Calculated properties

the aqueous cleavage of the Si-O bond of Si(OH)3-OPO(OH)2 (a cluster model of phosphosilicate glass) by H2F3⁻ (3 further explicit waters, etchant at 1 mol/L, associative path) was studied in LC-ωPBE-D3(BJ)/SMD//B3LYP-D4 (remark: this method missed its lab check), where its complexation free energy at 25 °C (reactant complex minus separated reactants) equals -25.0 kJ/mol, its ΔG(separated reactants → TS1) for Si-F formation with 4 H transfers at 25 °C equals 16.1 kJ/mol, its Gibbs energy change from the separated reactants to the first intermediate (adduct) at 25 °C equals -22.2 kJ/mol, its free energy of the second transition state (2 hydrogen transfers) with respect to the isolated reactants at 25 °C equals 7.0 kJ/mol, its Gibbs energy ΔG of the 2nd intermediate (addition complex) relative to the infinitely separated reactants at 25 °C equals -26.7 kJ/mol and its free energy of the third transition state (Si-O bond breaking with hydrogen transfer) with respect to the isolated reactants at 25 °C equals -8.5 kJ/mol. Within r2SCAN+rVV10, a short-circuited CoSi₂(001)/Hf₀.₅Zr₀.₅O₂(001)/CoSi₂(001) capacitor with a ferroelectric Pca2_1 film and Si-terminated electrodes (8 cation planes thick, ordered alloy, fluorite-type CoSi2 strained to fit the film, abrupt single-domain model, polarization counted from cubic fluorite, with 1/2 N added for each outermost cation at its top interface, polarized toward the top interface, at the interface that the polarization points away from) (remark: not checked against measurements; the electrode is strained by up to 5.1%) is found to have a N_contacts/A for Hf(film)–Si(electrode) of 11.4 per nm², a shortest Hf(film)–Si(electrode) distance of 3.20 Å and an average Hf–Si contact length (Hf in the film, Si in the electrode) of 3.31 Å. An O atom (bonded to 1 Ga and 3 Zn at 1.93 to 2.00 Å) in amorphous Ga-Zn oxide (Ga:Zn = 1:1) (defect-free, quenched sample 5) was studied in LAK on r2SCAN geometries (remark: such values missed their lab check; a learned potential made the glass), where its ¹⁷O quadrupole coupling C_Q (eQV_zz/h) equals 3.13 MHz. An O atom (neighbours Ga at 1.85 Å (which has 5 O), Ga at 1.88 Å (5 O), Ga at 1.94 Å (4 O); 2.62 Å from the defect) at an O vacancy (charge 0; the missing O was bonded to 3 Ga; nearest metals Ga at 1.5 Å, Ga at 1.6 Å, Ga at 2.1 Å, Ga at 3.3 Å and Ga at 3.4 Å) in amorphous In-Ga mixed oxide with a molar In-to-Ga ratio of 1:5 (smeared by 1 eV, energy axis anchored to the peak position measured for ZnO) was studied in r2SCAN with half a core hole (remark: such values missed their lab check; a learned potential made the glass), where its E_onset (O K-edge, σ = 0.25 Mb) equals 532.15 eV, its E_centroid (O K-edge XAS, 528–548 eV) equals 539.41 eV, its oxygen K-edge absorption peak energy (1st of 3 peaks) equals 535.9 eV, its O K-edge NEXAFS peak energy (2nd peak out of 3) equals 540.0 eV and its oxygen K-edge NEXAFS peak position (3rd peak out of 3) equals 545.0 eV. Within PBEsol on r2SCAN+rVV10 geometries, a Pca2_1 ZrO₂(001) ferroelectric capacitor with IrAl(110) top and bottom electrodes in short circuit (8 cation layers, mismatch taken up by straining the CsCl-type IrAl, abrupt interfaces, no domain walls, P = 0 taken at cubic fluorite) (remark: not checked against measurements) is found to have a normal component of the electric field within the film (negative if directed against the polarisation) of 2.2 MV/cm. atomic Mo coadsorbed with a pre-existing F adlayer (5.9 atoms nm⁻²) on Si-terminated Mo₃Si(110) (lateral cell area: 1.35 nm²) was studied in RPBE//rev-vdW-DF2 (remark: the same calculation in rev-vdW-DF2 missed its lab check on clean surfaces), where its formation energy, Mo(s) reference equals 1.47 eV and its adsorption energy penalty vs. the clean surface (positive = weaker binding) equals 0.38 eV. The etch step (*Ge)(*GeF)2GeF + HCl(g) → (*Ge)(*GeF)GeClF + *GeHF (HCl breaking the Ge-Ge chain bond) on fluorine-terminated germanium (110) with one Ge-F bond per top-layer atom (1.36 nm² slab model) was studied in r2SCAN+rVV10, where its new Ge-Cl bond length in the product equals 2.13 Å and its new Ge-H bond length in the product equals 1.53 Å. A loss peak (mostly the O-H stretch of OH bonded to Ge) in the infrared difference spectrum (after less before, reacting groups only, field normal to the surface, 20 cm-1 line width) of the step Ge-O-H* + Hf(NMe2)4 → Ge-O-Hf(NMe2)3* + HNMe2 (earlier: GeCl4 binds at O-H and loses Cl as HCl, then H2O replaces the grafted group's Cl with OH, releasing HCl (three times)) on hydroxylated α-cristobalite SiO₂(101) (single silanols, 4.9 OH/nm²) (A_cell = 1.6 nm²) was studied in r2SCAN+rVV10 (remark: not checked against measurements; the product may have lower forms), where its magnitude of the negative IR difference peak per cell, as the intensity of one line of equal height equals 62 km/mol. a near-interface O vacancy complexed with 2 H atoms at a-SiO₂/β-Ga₂O₃(2̄01) (1.0 Å deep, β-Ga₂O₃ side of interface 1) was studied in hybrid DFT (HSE06) (remark: one site in one model; not checked against measurements), where its energy required to remove 2 H as free atoms, with the charge staying at 0 equals 5.90 eV and its binding energy (positive if bound) relative to 2 free H atoms (Fermi level at the CBM of β-Ga2O3) equals 5.90 eV. Within r2SCAN+rVV10, one He atom on free-standing monolayer 1H-MoS2 with O in place of one S of the upper face (in its physisorption well on the upper side) is found to have a total spin magnetic moment of 0.00 Bohr magnetons. The band of the rock of CH2 bonded to C and two Mo (mixed with the twist of CH2 bonded to C and two Mo; one mode per cell) at the reacting site after the step Et* → CH2=CH2* + H* (earlier: Et is adsorbed alone) on uncovered (110) face of molybdenum (A_cell = 1.1 nm²) was studied in DFT-PBEsol (remark: not checked against measurements; the product may have lower forms), where its surface-normal component of the infrared intensity per cell equals 0.2 km/mol. Hafnium-site niobium neighboring hafnium-site silicon in monoclinic HfO₂ (charge -1, spin 1, about C1 symmetry, nucleus: Nb with 7 O at 2.10 to 2.31 Å, part of the defect and with the most spin) was studied in DD-PBE0 on HSE06 geometries (remark: transition-metal guests' couplings missed their lab check; much of the isotropic part may be the PAW potential's error; the PAW potential put a test molecule's isotropic part far off; the orbital term is left out, and may be large), where its isotropic hyperfine parameter a(⁹³Nb) equals -228 MHz. The reaction O-Sn(tBu)(NMe2)2* + H2O → O-Sn(tBu)(NMe2)(OH)* + HNMe2 (co-reactant's ligand exchange; following O-H* + Sn(tBu)(NMe2)3 → O-Sn(tBu)(NMe2)2* + HNMe2; the grafted Sn is bonded to one O and one OH of the surface) on hydroxyl-terminated β-Ga₂O₃(010), 5.8 terminal OH and 5.8 bridging OH per nm² (lateral cell area of 1.37 nm²) was studied in transition-state theory on HSE06-D3(BJ)//r2SCAN+rVV10 (remark: r2SCAN+rVV10 missed its lab check on barriers; a higher saddle may lie on the way; a lower path may exist; the barrier may be largely the molecule's release from another site), where its log rate (base 10, s⁻¹ per free site) with the gas at 1 Torr as the initial state, at 100 °C equals -0.3, its log rate (base 10, s⁻¹ per free site) with the gas at 1 Torr as the initial state, at 200 °C equals 0.2, its log rate (base 10, s⁻¹ per free site) with the gas at 1 Torr as the initial state, at 300 °C equals 0.6, its log rate (base 10, s⁻¹ per free site) with the gas at 1 Torr as the initial state, at 400 °C equals 0.9, its log10 of the surface reaction rate constant in s⁻¹, starting from the adsorbed state, at 100 °C equals 2.0 and its log10 of the surface reaction rate constant in s⁻¹, starting from the adsorbed state, at 200 °C equals 4.4. gaseous RuCl3I was studied in r2SCAN-D4//ωB97X-D3(BJ) (remark: a ground state's spin is unsure), where its spin-state energy of the triplet with respect to the singlet equals 13.2 kJ/mol and its energy of the quintet relative to the singlet equals -5.4 kJ/mol. An unsupported Ø 0.59 nm nanowire with [21̄1̄0] axial orientation, made of NbSi₂ [P6₂22] (wire stoichiometry Nb₃Si₆, 9 atoms in the 1D unit cell, temperature 300 K, axial current flow) was studied in RPBE on rescaled r2SCAN geometries (remark: not checked against measurements; partly reconstructed from the ideal cut; functionals differ widely on its moments), where its Sharvin conductance at a Fermi-level offset of -0.2 eV equals 1.60 G₀, its Sharvin conductance at a Fermi-level offset of -0.1 eV equals 2.00 G₀, its Sharvin conductance at a Fermi-level offset of +0.1 eV equals 1.97 G₀ and its Sharvin conductance at a Fermi-level offset of +0.2 eV equals 0.908 G₀. Molybdenum in an interstitial position in 4H-CSi [P6₃mc] (4H polytype, charge +2, spin 1, about Cs symmetry, nucleus: C with 4 Si at 1.85 to 2.04 Å and 1 Mo at 2.17 Å, 2.17 Å from the atom with the most spin, mean of 2 alike) was studied in r2SCAN on HSE06 geometries (remark: the ground state is unsure), where its site spin magnetisation (Voronoi-cell integration) equals 0.109 electrons. Within G0W0@ωB97X-D3(BJ)//ωB97X-D3(BJ), gaseous MoEt (name: ethylmolybdenum) (remark: not checked against measurements) is found to have a binding energy of occupied level 1 counted down from the HOMO, degenerate levels counted once of 7.3 eV, a binding energy of occupied level 2 counted down from the HOMO, degenerate levels counted once of 7.9 eV, a binding energy of occupied level 3 counted down from the HOMO, degenerate levels counted once of 8.2 eV, a binding energy of occupied level 4 counted down from the HOMO, degenerate levels counted once of 8.8 eV, a binding energy of occupied level 5 counted down from the HOMO, degenerate levels counted once of 9.3 eV and a binding energy of occupied level 6 counted down from the HOMO, degenerate levels counted once of 12.1 eV. Within PBEsol on r2SCAN geometries, dissolved Re in TiSi [Pnma] (rich limits set by the pure elements or spontaneous vacancies, ignoring other compounds) (remark: not checked against measurements) is found to have an equilibrium activation energy for diffusion by the interstitial mechanism, relative to its most stable site (Ti-rich limit) of 5.20 eV and an equilibrium activation energy for diffusion by the interstitial mechanism, relative to its most stable site (Si-rich limit) of 6.08 eV. Within harmonic transition-state theory on rev-vdW-DF2, the reaction Al(N(CH3)2)(C2H5)2* → Al(N(CH3)2)(C2H5)* + C2H5* on Al-terminated D023-ZrAl3(110) (remark: this method missed its lab check on barriers) is found to have a log10 of the forward rate constant in s⁻¹ at 200 °C of 11.7, a log10 of the forward rate constant in s⁻¹ at 300 °C of 12.1, a log10 of the forward rate constant in s⁻¹ at 400 °C of 12.3, a lg(k_rev/s⁻¹) at 300 °C, site-normalised, unit coverages of 9.0 and a log₁₀ of the surface reaction probability per collision from the gas phase at 300 °C of 0.0. Within hybrid DFT (HSE06), interstitial Si in MgAl2O4 spinel [Fd-3m] (remark: a lower state may be missing; this method missed its lab check) is found to have a lowest stable charge state q of -2 e. monoclinic ZrO₂, space group P21/c, with La on 9.38% and V on 9.38% of cation sites (0 GPa, Zr₂₆La₃V₃O₆₄ quasirandom supercell, single configuration) was studied in DFT-PBEsol (remark: not checked against measurements), where its calculated E_g (counting any defect levels) equals 2.13 eV. Within hybrid DFT (HSE06), zinc-site germanium in zinc-blende SZn is found to have a maximum stable charge state of 2 e and a lowest stable charge state q of 0.00 e. The reaction Si-O + H2 → Si-H + H-O of one molecule with one Si-O bond in glassy La₂Si₂O₇ (bare glass, at a typical 1.63 Å Si–O bond, attacked Si bonded to 4 O, leaving O to 1 Si and 2 La at 103° and 134° to the bond) was studied in r2SCAN+rVV10 (remark: a learned potential made the glass), where its Bader charge on the attacked Si atom equals 3.21 e and its atoms-in-molecules (AIM) net charge of the leaving oxygen equals -1.54 e. Within DFT (r2SCAN), an O atom (bonded to 3 In and 1 Zn; 3.47 Å from the defect) at interstitial H (charge -1; as a hydroxyl; nearest metals Zn at 2.6 Å, In at 2.8 Å, Ga at 2.8 Å, In at 2.8 Å and Zn at 2.9 Å) in a-InGaZnO (In:Ga:Zn = 3:1:2) (remark: not checked against measurements; a learned potential made the glass; it may ionize in a larger cell; metals trap two of the electrons, and in HSE06 such forms are almost never as stable as charge +1; without the cell's charged background, about 0.2 eV higher per unit of positive charge; with the core hole its sign may differ) is found to have an initial-state O 1s binding energy relative to the average for oxygen in the defect-free film of -0.49 eV and an O 1s binding energy shift in the initial-state approximation, relative to the same atom without the defect of -0.32 eV. Within RPBE, diffusion of the pair of substitutional B and a vacancy on Si sites along the (011) twin boundary in C54 TiSi2 (axis convention a < b < c (shortest to longest)) (remark: not checked against measurements) is found to have a defect segregation energy with respect to bulk TiSi₂ (negative = bound) of -0.46 eV. the process Hf(NH₃)F₃(a) → Hf(NH₂)(HF)F₂(a) at the Hf/N-terminated HfN(100) surface was studied in r2SCAN+rVV10//rev-vdW-DF2 (remark: the same calculation in rev-vdW-DF2 missed its lab check), where its activation energy from the adsorbed reactant equals 1.74 eV. An H atom (neighbours Ga at 1.63 Å (which has 4 O), Zn at 1.77 Å (3 O); nearest O at 2.75 and 2.84 Å; H at 2.15 Å) at an O vacancy holding two H (charge 0; as two H on metals; the missing O was bonded to 2 Ga and 1 Zn; nearest metals Zn at 1.7 Å, Ga at 2.3 Å, Ga at 2.3 Å, Zn at 3.4 Å and Ga at 3.4 Å) in amorphous Ga-Zn mixed oxide with a molar Ga-to-Zn ratio of 1:2 was studied in HSE06 on r2SCAN geometries (remark: such values missed their lab check, which had only other elements; a learned potential made the glass), where its quadrupolar coupling C_Q(²H) equals 0.087 MHz and its η (EFG) equals 0.14. The band of the C-H stretch of CH3 bonded to C (the lower in wavenumber of 2 such; one mode per cell) at the reacting site before the step Et* + H* → C2H6 (earlier: C2H6 dissociates at a bond to H) on bare Rh(111) (1.0 nm² cell) was studied in rev-vdW-DF2 (remark: such values missed their lab check in r2SCAN+rVV10), where its harmonic frequency equals 2701 1/cm. Within PW6B95-D3(BJ)//ωB97X-D3(BJ), the gas-phase protolysis SiH3N(CH3)2 + (CH3)2NNH2 → SiH2(N(CH3)2)(NHN(CH3)2) + H2 (remark: the same calculation in ωB97M-V missed its lab check on activation energies) is found to have a ΔH‡(298 K) relative to separated reactants on the singlet surface of 137.9 kJ/mol. Within r2SCAN+rVV10, a polar o-phase (Pca21) Hf₀.₅Zr₀.₅O₂ (100) film with 6 layers of metal ions and vacuum on both sides (polar axis c, Hf and Zr in alternate planes, 1×2 cell, bare, doped with 1 N for O and 1 F for O per 51 Å² cell, dopants in the outermost cation layer at the face with the lower vacuum level before doping) (remark: not checked against measurements; the doped film is only metastable; the k-mesh can miss a band edge) is found to have an ionisation potential at the surface with the higher vacuum level before doping of 7.59 eV, an IE on the side of the slab with the lower vacuum level before doping of 7.01 eV, an electron affinity at the face with the higher pre-doping vacuum level of 3.72 eV, an electron affinity at the face with the lower pre-doping vacuum level of 3.15 eV and a calculated E_g (counting any surface states) of 3.86 eV. Within hybrid DFT (HSE06), V_O defect in the interface region of a-Al₂O₃ on a-SiO₂ (2.6 Å into the a-Al₂O₃ from interface 1) (remark: one site in one model; includes a wider rearrangement of the stack; a lower structure may be missing; this method missed its lab check) is found to have an E(+2/0) − E_V, with E_V of amorphous Al₂O₃ of 4.09 eV. Aluminum-site zirconium neighboring hydrogen in an interstitial position in α-Al₂O₃ [R3̄c] (charge -1, spin 1/2, about C1 symmetry, nucleus: Al with 6 O at 1.85 to 2.01 Å, 3.44 Å from the atom with the most spin) was studied in DD-PBE0 on HSE06 geometries, where its quadrupole coupling constant C_Q(²⁷Al) equals -5.64 MHz and its site spin magnetisation (Voronoi-cell integration) equals 0.003 electrons.